Calculated properties

| Formula | Symmetry | System | Theory | Remark | Result |
|---|---|---|---|---|---|
| the reaction Ru(EtCp)2* → Ru(cyclo[C(CH2CH2)CHCHCHCH])(EtCp)* + H* on Al/Ru-terminated RuAl(110) | - | - | rev-vdW-DF2 | this method puts whole depositions too far uphill; an adsorbate's ring lies on the surface, and has nearly left its metal | energy change of the surface reaction, each species adsorbed on its own -1.45 eV |
| surface reaction H2(ad) → 2 H(ad) on Ir(211) with coadsorbed CH2CHCH2 (1.8 nm⁻²) | - | 1.09 nm² cell | r2SCAN+rVV10//rev-vdW-DF2 | the same calculation in rev-vdW-DF2 missed its lab check on clean surfaces' barriers; the saddle is mainly another motion than the bond's breaking; the clean surface's value is doubtful | TS energy shift, covered minus clean surface, gas-referenced 0.08 eV |
| bare Co(0001) | - | surface Co atom (bonded to 9 Co, and to O and C of the adsorbate; 0.1 Å above the adsorbate-free surface's top heavy atom) beside the adsorbed product of the step W(CO)5* → W(CO)4* + CO* (earlier: W(CO)6 dissociates at its bond to CO), coverage 1.19 per nm² | r2SCAN+rVV10 | the product may have lower forms | minimum bond distance r_min(Co–Co) 2.44 angstrom; length of the longest cobalt–cobalt bond 2.50 angstrom; length of the Co-O bond to the adsorbed species 2.13 angstrom; length of the Co-C bond to the adsorbed species 2.41 angstrom |
| amorphous In-Ga-Zn oxide (In:Ga:Zn = 1:2:1) | - | Zn atom (bonded to 4 O; 2.75 Å from the defect) at an O vacancy with one H 3.5 Å away (charge -1; as H on metal; the missing O was bonded to 1 In and 2 Ga; the metals nearest to the vacant site are In at 1.5 Å, Ga at 1.7 Å, In at 2.6 Å, Ga at 2.9 Å and Ga at 3.2 Å) | DFT-r2SCAN | such values missed their lab check; a learned potential made the glass; metals trap two of the electrons, and in HSE06 such forms are almost never as stable as charge +1 | electric quadrupole interaction constant C_Q(⁶⁷Zn) 24.4 MHz; EFG asymmetry parameter η 0.50 |
| Mo(NH3)P(ad) → Mo(NH3)(ad) + P(ad) on β-Mo2N(001) (Mo/N-terminated) | - | - | optB88-vdW//rev-vdW-DF2 | the same calculation in rev-vdW-DF2 missed its lab check; an earlier saddle may be higher; no saddle was found on the path | peak energy of the proposed reaction pathway with respect to the adsorbed reactant 0.43 eV |
| hexagonal zirconium diboride | P6/mmm | fluorine interstitial, most stable site, F next to 3 Zr and 8 B | DFT-r2SCAN | - | F vibrational energy ħω (lowest of three modes, frozen host lattice) 36 meV; energy quantum of the second-highest of the three localised fluorine vibrations with the host held fixed 76 meV; highest F vibrational frequency ħω in the rigid-lattice approximation 76 meV |
| C | Fd-3m | Hg on C's site, charge +1, spin 3/2, about Td symmetry, nucleus: C with 4 C at 1.52 to 1.55 Å, 2.27 Å from the atom with the most spin, mean of 12 alike | r2SCAN on HSE06 geometries | - | spin-up minus spin-down electron count in the atom's Voronoi cell 0.038 electrons |
| the gas-phase silylation Ti(CH3)Cl3 + SiH2Cl2 → Ti(SiHCl2)Cl3 + CH4 | - | - | transition-state theory with Eckart tunneling on ωB97M-V//ωB97X-D3(BJ) | not checked against measurements | log10 k at 100 °C (high-pressure limit, k in cm³ molecule⁻¹ s⁻¹) -31.5; log10 k at 200 °C (high-pressure limit, k in cm³ molecule⁻¹ s⁻¹) -28.2; log10 k at 300 °C (high-pressure limit, k in cm³ molecule⁻¹ s⁻¹) -25.9; log10 k at 400 °C (high-pressure limit, k in cm³ molecule⁻¹ s⁻¹) -24.3 |
| amorphous In-Zn mixed oxide with a molar In-to-Zn ratio of 1:3 | - | O atom (neighbours Zn at 1.90 Å (which has 4 O), Zn at 1.92 Å (4 O), Zn at 2.01 Å (4 O), Zn at 2.06 Å (5 O)), defect-free, quenched sample 5, 1 eV broadening, energy scale calibrated to ZnO's measured peak | LAK with a full core hole on r2SCAN geometries | such values missed their lab check; a learned potential made the glass | E_onset (O K-edge, σ = 0.25 Mb) 531.96 eV; spectral centroid Ec of the oxygen K-edge absorption in the range 528 to 548 eV 538.91 eV; oxygen K-edge absorption peak energy (1st of 3 peaks) 534.3 eV; O K-edge XAS peak position (peak 2 of 3) 542.2 eV; O K-edge absorption peak energy (3rd of 3 peaks) 544.8 eV |
| vapor-phase conversion of SiCl(CH2CH3)2(CH3) and Zn(C2H5)2 into SiCl(CH2CH3)3 and Zn(C2H5)(CH3) by exchange of ligands | - | - | r2SCAN-D4//ωB97X-D3(BJ) | not checked against measurements; a lower saddle may exist | enthalpy barrier at 298 K with respect to the free reactants on the singlet potential energy surface 167.0 kJ/mol |
| Si(111), with one H on each top Si atom | - | band of the antisymmetric Hf-N stretch of N bonded to two C and Hf (mixed with the rock of CH3 bonded to C; one mode per cell) at the reacting site after the step Si-H* + Hf(NEtMe)4 → Si-Hf(NEtMe)3* + HNEtMe, 1.2 nm² cell | DFT-PBEsol | not checked against measurements; the product may have lower forms; rough, from few k-points | infrared intensity per cell, sum of the two in-plane polarizations 21 km/mol |
| reaction TiCpCl3* → Ti(cyclo[CCHCHCHCH])Cl3* + H* on Al-terminated Al3Ti(110) precovered with 2.9 CH3CH(CH2)CH3 per nm² | - | 1.4 nm² cell | r2SCAN+rVV10//rev-vdW-DF2 | the same calculation in rev-vdW-DF2 missed its lab check on clean surfaces' barriers; the program warned about an electronic state; the layer rearranges into a higher form than its reference, and a lower one may exist; the search may have missed a lower arrangement of the layer | activation energy (Ea) relative to the adsorbed reactant state 1.04 eV |
| initially bare Mo(110), then modified (added S: 4.8 per nm²) | - | recoil ejection of MoS from the surface, kick along the outward normal to the group MoS as a whole with ligands that it shared with its neighbours, which has 10 Mo-Mo, 1 Mo-S and 2 S-Mo bonds to the surface and whose Mo lies 1.74 Å below the highest atom, 0.84 nm² cell at 0 K | DFT-r2SCAN | this method missed its lab check on differences between elements' cohesive energies | unrelaxed removal energy of neutral MoS (all atoms fixed) 10.19 eV |
| 4H-silicon carbide | - | pair made of vanadium at the silicon position and antisite silicon on the carbon sublattice, in its lowest form at each charge | DFT-HSE06 | not checked against measurements | ε(+1/0) − E_VBM at ΔV/V = -1.5% (hydrostatic) 1.424 eV; ε(+1/0) − E_VBM at ΔV/V = +1.5% (hydrostatic) 1.345 eV; ε(+1/0) − E_VBM at -2% biaxial (001) strain 1.363 eV; ε(+1/0) − E_VBM at +2% biaxial (001) strain 1.223 eV; Fermi level above EV at which the stable charge state changes between +1 and 0, for the lowest-energy defect orientation at -1% strain under uniaxial stress along [100] 1.328 eV; Fermi level above EV at which the stable charge state changes between +1 and 0, for the lowest-energy defect orientation at +1% strain under uniaxial stress along [100] 1.335 eV |
| bixbyite In2O3 | Ia-3 | As on O's site, net spin 0 μB at charge +5 and 1 μB at charge +4, in a metastable form at charge +5 | DD-r2SCAN + one-dimensional multiphonon theory with HSE06 coupling | it has rearranged away from the named sites; one charge is never the lowest (negative U); an unsure charge correction; one vibration describes it poorly; from an extrapolated curve; other routes probably dominate; such values missed their lab check badly, and real capture can be far faster | direct NMP electron capture cross section, 300 K, charge state +5 4.8e-19 cm² |
| entrance-channel complex of the gas-phase RuHCl(CO)3 + AlH3 → RuH2(CO)3 + AlH2Cl exchange reaction | - | singlet | r2SCAN-D4//ωB97X-D3(BJ) | not checked against measurements | relative enthalpy ΔH at 298 K (isolated reactants taken as zero) -139.1 kJ/mol |
| amorphous phase of InGaZnO4 | - | reaction In-O + H2S → In-SH + H-O of one molecule with one In-O bond, at one 2.07 Å bond picked for a low transition state and for a low product, with the attacked In bonded to 5 O, and the leaving O to 1 Zn, 2 Ga and 1 In at angles of 93°, 117° and 129° to the bond | r2SCAN+rVV10 | this method missed its lab check on reaction energies; a learned potential made the glass; other bonds change too; the search is unsure in glasses with a metal; the molecule splits at another bond first; the attacked bond doesn't fully break | reaction Gibbs energy at 25 °C and 1 bar partial pressure of each gas 0.24 eV; reaction Gibbs energy at 400 °C and 1 bar partial pressure of each gas 0.91 eV; reaction Gibbs energy at 900 °C and 1 bar partial pressure of each gas 1.77 eV |
| the aqueous cleavage of the Si-O bond of Si(OSiH3)(OH)F-OSiH3 (a cluster model of SiO2) by H2PO4⁻ | - | 3 further explicit waters, etchant at 1 mol/L, an alternative to the lowest path found, associative path | LC-ωPBE-D3(BJ)/SMD//B3LYP-D4 | this method missed its lab check | ΔG‡(25 °C, largest rise from reactants or any earlier minimum) 49.1 kJ/mol |
| the gas-phase protolysis In(CH3)3 + HBr → In(CH3)2Br + CH4 | - | - | transition-state theory with Eckart tunneling on CCSD(T)//ωB97X-D3(BJ) | the same calculation in ωB97M-V missed its lab check on rates; its basis overbinds saddles with such heavy atoms, so the barrier is probably too low | log10 k at 100 °C (high-pressure limit, k in cm³ molecule⁻¹ s⁻¹) -14.0; log10 k at 200 °C (high-pressure limit, k in cm³ molecule⁻¹ s⁻¹) -13.9; log10 k at 300 °C (high-pressure limit, k in cm³ molecule⁻¹ s⁻¹) -13.7; log10 k at 400 °C (high-pressure limit, k in cm³ molecule⁻¹ s⁻¹) -13.6 |
| o-hafnium oxide | Pca2_1 | lanthanum at the hafnium position, charge 0, spin 1/2, about C1 symmetry, nucleus: Hf with 7 O at 2.02 to 2.25 Å, 2.1 Å from the atom with the most spin, mean of 2 alike | PBEsol on HSE06 geometries | a lower, rearranged state exists; the electron may be partly the host's own | spin-up minus spin-down electron count in the atom's Voronoi cell -0.007 electrons |
| orthorhombic Rh3Li | Imm2 | (101) top surface, current along [11-1], single crystal with fully diffuse surfaces | r2SCAN + a Boltzmann size-effect model | not checked against measurements; its bulk resistivity comes from a calculation that missed its lab check | electrical resistivity at T = 295 K for a square cross-section interconnect line with 5 nm width 35.6 μΩ-cm; electrical resistivity at T = 295 K for a square cross-section interconnect line with 10 nm width 25.8 μΩ-cm; electrical resistivity at T = 295 K for a square cross-section interconnect line with 20 nm width 20.9 μΩ-cm |
| sapphire (alumina) | - | silicon interstitial, charge +2, no free-carrier scattering, 1e20 defects/cm³, 300 K, relaxation-time approximation | r2SCAN + T-matrix and Boltzmann transport | this method missed its lab check on dopants that give free carriers; the defect's scattering is probably a little low | phonon frequency at 50% thermal conductivity accumulation 3.6 THz; phonon mean free path at 50% cumulative thermal conductivity 65 nm |
| amorphous oxide with a metal composition of In:Ga:Zn = 2:1:3 | - | Zn atom (bonded to 4 O; 3.88 Å from the defect) at interstitial H (charge -1; as a hydroxyl; nearest metals Zn at 2.4 Å, Zn at 2.5 Å, Ga at 2.5 Å, In at 2.8 Å and Ga at 3.0 Å) | HSE06 on r2SCAN geometries | such values missed their lab check; a learned potential made the glass; metals trap two of the electrons, and in HSE06 such forms are almost never as stable as charge +1; includes a lasting rearrangement of the glass | electric quadrupole interaction constant C_Q(⁶⁷Zn) 12.5 MHz |
| amorphous Ga-Zn mixed oxide with a molar Ga-to-Zn ratio of 1:5 | - | Zn atom (bonded to 4 O; 2.46 Å from the defect) at interstitial H (charge +1; as a hydroxyl; nearest metals Zn at 2.3 Å, Zn at 2.3 Å, Zn at 2.5 Å, Zn at 2.6 Å and Zn at 2.6 Å) | LAK on r2SCAN geometries | such values missed their lab check; a learned potential made the glass; the sign means little, as η is near 1 | electric quadrupole interaction constant C_Q(⁶⁷Zn) -20.8 MHz |